Relaxed structures from a DFT study of the recoil ejection of C from the surface of a free sheet of graphene

They can include metastable forms, forms that only their symmetry keeps from distorting, and reference structures, such as a clean host or a free molecule. Many lattices were held, and may come from another functional. Learned potentials proposed many of the starting structures, and made any amorphous part.

A slab (150 C atoms), relaxed in PBEsol:
150
Lattice="18.4104 10.6292 0 -18.4104 10.6292 0 0 0 14" pbc="T T F"
C 0 0 2.001
C -2.455 1.417 2.002
C 0 1.417 2.002
C 2.455 1.417 2.002
C -3.682 2.125 2.003
C -1.227 2.125 2.003
C 1.228 2.125 2.002
C 3.683 2.125 2.002
C -6.136 3.543 2.004
C -3.682 3.543 2.004
C -1.227 3.543 2.003
C 1.228 3.543 2.002
C 3.683 3.543 2.003
C 6.137 3.543 2.004
C -7.364 4.251 2.004
C -4.909 4.251 2.004
C -2.455 4.251 2.004
C 0 4.251 2.003
C 2.455 4.251 2.003
C 4.91 4.251 2.004
C 7.364 4.251 2.004
C -9.818 5.668 2.003
C -7.364 5.669 2.004
C -4.909 5.668 2.004
C -2.454 5.668 2.003
C 0 5.668 2.002
C 2.455 5.668 2.003
C 4.91 5.668 2.004
C 7.365 5.669 2.004
C 9.819 5.668 2.003
C -11.046 6.377 2.002
C -8.591 6.377 2.003
C -6.136 6.377 2.004
C -3.682 6.377 2.004
C -1.227 6.377 2.002
C 1.228 6.377 2.002
C 3.682 6.377 2.003
C 6.137 6.377 2.004
C 8.592 6.377 2.004
C 11.046 6.377 2.002
C -13.501 7.794 2.001
C -11.046 7.794 2.001
C -8.591 7.794 2.003
C -6.136 7.795 2.004
C -3.682 7.794 2.003
C -1.227 7.794 2.001
C 1.228 7.794 2.001
C 3.682 7.794 2.003
C 6.137 7.795 2.004
C 8.592 7.794 2.003
C 11.046 7.794 2.001
C 13.501 7.794 2.001
C -14.728 8.503 2.001
C -12.273 8.503 2
C -9.819 8.503 2.002
C -7.364 8.503 2.003
C -4.909 8.503 2.003
C -2.454 8.503 2.001
C 0 8.503 2
C 2.455 8.503 2.002
C 4.91 8.503 2.003
C 7.364 8.503 2.003
C 9.819 8.503 2.001
C 12.274 8.503 2
C 14.728 8.503 2.002
C -17.183 9.92 2.002
C -14.728 9.92 2.001
C -12.273 9.92 2
C -9.819 9.92 2.001
C -7.364 9.92 2.002
C -4.909 9.92 2.002
C -2.454 9.92 2.001
C 0 9.92 2
C 2.455 9.92 2.001
C 4.91 9.92 2.002
C 7.364 9.92 2.002
C 9.819 9.92 2.001
C 12.274 9.92 2
C 14.729 9.92 2.001
C 17.183 9.92 2.002
C -15.955 10.629 2.001
C -13.501 10.629 2
C -11.046 10.629 2.001
C -8.591 10.629 2.002
C -6.137 10.629 2.001
C -3.682 10.629 2.001
C -1.227 10.629 2
C 1.228 10.629 2.001
C 3.682 10.629 2.002
C 6.137 10.629 2.001
C 8.592 10.629 2.001
C 11.047 10.629 2
C 13.501 10.629 2.001
C 15.956 10.629 2.002
C -13.5 12.046 2.001
C -11.046 12.046 2.002
C -8.591 12.046 2.002
C -6.136 12.046 2.002
C -3.681 12.046 2.002
C -1.227 12.046 2.001
C 1.228 12.046 2.002
C 3.682 12.046 2.002
C 6.137 12.046 2.002
C 8.592 12.046 2.002
C 11.047 12.046 2.001
C 13.501 12.046 2.002
C -12.273 12.755 2.002
C -9.819 12.755 2.003
C -7.364 12.755 2.003
C -4.909 12.755 2.002
C -2.454 12.755 2.002
C 0.001 12.755 2.002
C 2.455 12.755 2.003
C 4.91 12.755 2.003
C 7.365 12.755 2.002
C 9.819 12.755 2.002
C 12.274 12.755 2.002
C -9.819 14.172 2.004
C -7.364 14.172 2.003
C -4.909 14.172 2.002
C -2.454 14.172 2.003
C 0 14.172 2.004
C 2.455 14.172 2.004
C 4.91 14.172 2.003
C 7.365 14.172 2.002
C 9.819 14.172 2.003
C -8.591 14.88 2.004
C -6.137 14.88 2.003
C -3.682 14.88 2.003
C -1.227 14.881 2.004
C 1.228 14.881 2.004
C 3.682 14.88 2.004
C 6.137 14.88 2.003
C 8.592 14.88 2.003
C -6.136 16.297 2.002
C -3.682 16.297 2.003
C -1.227 16.298 2.004
C 1.228 16.298 2.004
C 3.682 16.297 2.003
C 6.137 16.297 2.002
C -4.909 17.006 2.002
C -2.454 17.006 2.003
C 0 17.007 2.004
C 2.455 17.006 2.004
C 4.91 17.006 2.002
C -2.454 18.423 2.003
C 0 18.424 2.004
C 2.455 18.424 2.003
C -1.227 19.132 2.003
C 1.228 19.132 2.003

A slab (150 C atoms), relaxed in RPBE:
150
Lattice="18.4104 10.6292 0 -18.4104 10.6292 0 0 0 14" pbc="T T F"
C 0 0 2.001
C -2.455 1.417 2.002
C 0 1.417 2.002
C 2.455 1.417 2.002
C -3.682 2.125 2.003
C -1.227 2.125 2.003
C 1.228 2.125 2.002
C 3.683 2.125 2.002
C -6.136 3.543 2.004
C -3.682 3.543 2.004
C -1.227 3.543 2.003
C 1.228 3.543 2.002
C 3.683 3.543 2.003
C 6.137 3.543 2.004
C -7.364 4.251 2.004
C -4.909 4.251 2.004
C -2.455 4.251 2.004
C 0 4.251 2.003
C 2.455 4.251 2.003
C 4.91 4.251 2.004
C 7.364 4.251 2.004
C -9.818 5.668 2.003
C -7.364 5.669 2.004
C -4.909 5.668 2.004
C -2.454 5.668 2.003
C 0 5.668 2.002
C 2.455 5.668 2.003
C 4.91 5.668 2.004
C 7.365 5.669 2.004
C 9.819 5.668 2.003
C -11.046 6.377 2.002
C -8.591 6.377 2.003
C -6.136 6.377 2.004
C -3.682 6.377 2.004
C -1.227 6.377 2.002
C 1.228 6.377 2.002
C 3.682 6.377 2.003
C 6.137 6.377 2.004
C 8.592 6.377 2.004
C 11.046 6.377 2.002
C -13.501 7.794 2.001
C -11.046 7.794 2.001
C -8.591 7.794 2.003
C -6.136 7.795 2.004
C -3.682 7.794 2.003
C -1.227 7.794 2.001
C 1.228 7.794 2.001
C 3.682 7.794 2.003
C 6.137 7.795 2.004
C 8.592 7.794 2.003
C 11.046 7.794 2.001
C 13.501 7.794 2.001
C -14.728 8.503 2.001
C -12.273 8.503 2
C -9.819 8.503 2.002
C -7.364 8.503 2.003
C -4.909 8.503 2.003
C -2.454 8.503 2.001
C 0 8.503 2
C 2.455 8.503 2.002
C 4.91 8.503 2.003
C 7.364 8.503 2.003
C 9.819 8.503 2.001
C 12.274 8.503 2
C 14.728 8.503 2.002
C -17.183 9.92 2.002
C -14.728 9.92 2.001
C -12.273 9.92 2
C -9.819 9.92 2.001
C -7.364 9.92 2.002
C -4.909 9.92 2.002
C -2.454 9.92 2.001
C 0 9.92 2
C 2.455 9.92 2.001
C 4.91 9.92 2.002
C 7.364 9.92 2.002
C 9.819 9.92 2.001
C 12.274 9.92 2
C 14.729 9.92 2.001
C 17.183 9.92 2.002
C -15.955 10.629 2.001
C -13.501 10.629 2
C -11.046 10.629 2.001
C -8.591 10.629 2.002
C -6.137 10.629 2.001
C -3.682 10.629 2.001
C -1.227 10.629 2
C 1.228 10.629 2.001
C 3.682 10.629 2.002
C 6.137 10.629 2.001
C 8.592 10.629 2.001
C 11.047 10.629 2
C 13.501 10.629 2.001
C 15.956 10.629 2.002
C -13.5 12.046 2.001
C -11.046 12.046 2.002
C -8.591 12.046 2.002
C -6.136 12.046 2.002
C -3.681 12.046 2.002
C -1.227 12.046 2.001
C 1.228 12.046 2.002
C 3.682 12.046 2.002
C 6.137 12.046 2.002
C 8.592 12.046 2.002
C 11.047 12.046 2.001
C 13.501 12.046 2.002
C -12.273 12.755 2.002
C -9.819 12.755 2.003
C -7.364 12.755 2.003
C -4.909 12.755 2.002
C -2.454 12.755 2.002
C 0.001 12.755 2.002
C 2.455 12.755 2.003
C 4.91 12.755 2.003
C 7.365 12.755 2.002
C 9.819 12.755 2.002
C 12.274 12.755 2.002
C -9.819 14.172 2.004
C -7.364 14.172 2.003
C -4.909 14.172 2.002
C -2.454 14.172 2.003
C 0 14.172 2.004
C 2.455 14.172 2.004
C 4.91 14.172 2.003
C 7.365 14.172 2.002
C 9.819 14.172 2.003
C -8.591 14.88 2.004
C -6.137 14.88 2.003
C -3.682 14.88 2.003
C -1.227 14.881 2.004
C 1.228 14.881 2.004
C 3.682 14.88 2.004
C 6.137 14.88 2.003
C 8.592 14.88 2.003
C -6.136 16.297 2.002
C -3.682 16.297 2.003
C -1.227 16.298 2.004
C 1.228 16.298 2.004
C 3.682 16.297 2.003
C 6.137 16.297 2.002
C -4.909 17.006 2.002
C -2.454 17.006 2.003
C 0 17.007 2.004
C 2.455 17.006 2.004
C 4.91 17.006 2.002
C -2.454 18.423 2.003
C 0 18.424 2.004
C 2.455 18.424 2.003
C -1.227 19.132 2.003
C 1.228 19.132 2.003
